crystal; space group; case; theory; remark; result
LaHfP2; R-3m; point defect V_Hf (q = 0), 28-atom cell; DFT (PBEsol); -; density of states within about 0.4 eV of the Fermi level 0.297 states/eV per atom
AgInGa2; P4/mmm; -; r2SCAN+D3(BJ); -; density of states within about 0.4 eV of the Fermi level 0.349 states/eV per atom
HfSnS2Te2; P3m1; -; r2SCAN+D3(BJ); -; density of states within about 0.4 eV of the Fermi level 0.250 states/eV per atom
La4RuCu3; Pmm2; -; SG4; -; density of states within about 0.4 eV of the Fermi level 0.877 states/eV per atom
SrCu3; C2/m; point defect Ba_Sr (20-fold site), 1 in 9; HSEsol; -; density of states within about 0.4 eV of the Fermi level 0.371 states/eV per atom
ScRu2Ga2; P4/mbm; point defect Sn_Ga, 1 in 12; HSE06 hybrid DFT; -; density of states within about 0.4 eV of the Fermi level 0.309 states/eV per atom
IrAl3; P63/mmc; -; WC; -; density of states within about 0.4 eV of the Fermi level 0.230 states/eV per atom
BiTeS2O; P4/nmm; point defect V_O (q = 0), 40-atom cell; HSE06 hybrid DFT; -; density of states within about 0.4 eV of the Fermi level 0.151 states/eV per atom
D022 niobium trialuminide; I4/mmm; point defect Pd_Nb, 1 in 9; MS2; -; density of states within about 0.4 eV of the Fermi level 0.184 states/eV per atom
Hf2TiNi; P4/mmm; -; optB88-vdW; -; density of states within about 0.4 eV of the Fermi level 1.066 states/eV per atom
Y2Co3AlGe4; P-4m2; point defect Ge_Co (q = 0) (5-fold site), 30-atom cell; DFT-LDA; -; "density of states within about 0.4 eV of the Fermi level 0.560 states/eV per atom; net spin moment of the cell 0.000 μB; largest spin moment on one atom 0.000 μB"
Pt5Cu3; R-3m; point defect V_Pt (q = 0) (site 1 of 3), 32-atom cell; r2SCAN meta-GGA; -; density of states within about 0.4 eV of the Fermi level 0.727 states/eV per atom
FePt4Pd4; I4/mmm; -; r2SCAN meta-GGA; -; "density of states within about 0.4 eV of the Fermi level 0.875 states/eV per atom; spin polarisation near the Fermi level -15.27 %; largest spin moment on one atom 3.485 μB"
2H-niobium(IV) selenide; -; -; rVV10; doubtful: the cells may differ in a second way, such as a distortion that only some of them made, so their differences needn't come from the stated change; density of states within about 0.4 eV of the Fermi level 0.757 states/eV per atom
GeBiTe3; P21/m; point defect Si_Bi, 12.5% Si; rVV10; -; density of states within about 0.4 eV of the Fermi level 0.599 states/eV per atom
Ta3Nb2VC6; C2/m; point defect Vac_C (q = 0) (site 2 of 2), 36-atom cell; rev-vdW-DF2; -; density of states within about 0.4 eV of the Fermi level 0.403 states/eV per atom
Pd2InGa; P4/mmm; point defect Sn_In, 1 in 8; v2-sregTM; -; density of states within about 0.4 eV of the Fermi level 0.331 states/eV per atom
Y6SbP2S3; P-1; point defect Se_S (site 2 of 2), 1 in 9; rev-vdW-DF2; -; density of states within about 0.4 eV of the Fermi level 0.319 states/eV per atom
Hf4GePN2; P-6m2; point defect O_i (q = 0), 32-atom cell; r2SCAN meta-GGA; -; density of states within about 0.4 eV of the Fermi level 0.295 states/eV per atom
RhSn2; I4/mcm; point defect As_Sn, 6.25% As; mBEEF; -; density of states within about 0.4 eV of the Fermi level 0.383 states/eV per atom
Au2Cu; I4/mmm; point defect Pd_Au, 1 in 18; DFT-LDA; doubtful: the cells may differ in a second way, such as a distortion that only some of them made, so their differences needn't come from the stated change; density of states within about 0.4 eV of the Fermi level 0.268 states/eV per atom
NbNiB; P-62m; Co substituting for Ni, 1 in 9; DFT (PBEsol); -; "density of states within about 0.4 eV of the Fermi level 0.621 states/eV per atom; spin polarisation near the Fermi level -0.89 %; net spin moment of the cell 0.339 μB; largest spin moment on one atom 0.240 μB"
Hf2Pt9Sb; P4/mmm; point defect V_Pt (q = 0) (site 2 of 4), 24-atom cell; r2SCAN meta-GGA; -; density of states within about 0.4 eV of the Fermi level 0.384 states/eV per atom
MgLa14Bi; P4/mmm; -; AM05; -; density of states within about 0.4 eV of the Fermi level 1.461 states/eV per atom
Nb8RuAl3C4; Imm2; point defect V_Nb (q = 0) (site 2 of 4), 32-atom cell; DFT (PBEsol); -; density of states within about 0.4 eV of the Fermi level 0.421 states/eV per atom
Ca2Pt2In3Ga; Cm; point defect Ta_Ca (next to 3 Ga, 7 In and 3 Pt), 1 in 8; rMS-RPBEl; -; density of states within about 0.4 eV of the Fermi level 0.411 states/eV per atom
MnPd6In; P4/mmm; -; r2SCAN+rVV10; -; "density of states within about 0.4 eV of the Fermi level 0.732 states/eV per atom; spin polarisation near the Fermi level -7.53 %; largest spin moment on one atom 4.201 μB"
La4AsTe7; P-4m2; neutral Te vacancy (site 3 of 5), 24-atom cell; EV93; doubtful; density of states within about 0.4 eV of the Fermi level 0.165 states/eV per atom
Ba2Pd4SbBi3; C222; point defect Pt_Pd (site 2 of 3), 1 in 12; r2SCAN meta-GGA; -; density of states within about 0.4 eV of the Fermi level 0.489 states/eV per atom
IrIn6; P4/mmm; -; r2SCAN+rVV10; -; density of states within about 0.4 eV of the Fermi level 0.430 states/eV per atom
La2Pd4NiSb3; P-4m2; point defect V_La (q = 0), 30-atom cell; HSE06 hybrid DFT; -; density of states within about 0.4 eV of the Fermi level 0.497 states/eV per atom
BaAuIn2Si; Fmm2; -; SOGGA; -; density of states within about 0.4 eV of the Fermi level 0.370 states/eV per atom